| crystal | space group | system | functional | remark | result |
|---|---|---|---|---|---|
| stannite CZSiS | - | (110)-plane biaxial strain: +1.6% | r2SCAN meta-GGA | - | median optical excitation energy 6.035 eV; ΔE vs. the undeformed cell 4.275 meV/atom; ⟨σ∥⟩ (tension positive) 2.493 GPa |
| thortveitite-type Sc2Ge2O7 | C2/m | at 12 GPa | DFT (PBEsol) | - | median optical excitation energy 9.008 eV |
| Li₂MgSiS₄ | #5 | - | HSE06 hybrid DFT | - | median optical excitation energy 8.150 eV |
| CuC₂N₃ (copper(I) dicyanamide) | #63 | sheared by +3.6% between the [001] and [100] axes | HSE06+BSE | - | median optical excitation energy 5.224 eV |
| YLi₂AsO₄ | #10 | - | HSE06+BSE | - | median optical excitation energy 6.025 eV |
| Li4CdN2 | C2/m | -2.4% biaxial strain in the (0001) plane | HSE06+BSE | - | median optical excitation energy 4.107 eV |
| TlSnAgS₃ | #63 | (001)-plane biaxial strain: +1.6% | r2SCAN meta-GGA | - | median optical excitation energy 3.632 eV; ΔE vs. the undeformed cell 1.882 meV/atom; ⟨σ∥⟩ (tension positive) 0.826 GPa |
| AgGaSO | P1 | P1 order with 60% unlike pairs | GW (G0W0@r²SCAN) | doubtful: a label or description may not fit the structure that was computed | median optical excitation energy 7.431 eV |
| Sr₂Ca₂AsBiO | #107 | ε_biax = +3% in the (110) plane, all other strains zero | DFT (PBEsol) | - | median optical excitation energy 3.280 eV; ΔE vs. the undeformed cell 15.64 meV/atom; ⟨σ∥⟩ (tension positive) 3.069 GPa |
| CrNa₃H₆ | #12 | (001)-plane biaxial strain: -1.5% | HSE06+BSE | - | median optical excitation energy 6.085 eV |
| 2H-CuYO₂ | - | ε_biax = -4.5% in the (0001) plane, all other strains zero | r2SCAN meta-GGA | - | median optical excitation energy 6.990 eV; ΔE vs. the undeformed cell 56.79 meV/atom; ⟨σ∥⟩ (tension positive) -14.15 GPa |
| PdLu₂BaO₅ | #127 | in the unit cell of BaLa₂PdO₅ | DFT (PBEsol) | - | median optical excitation energy 6.167 eV |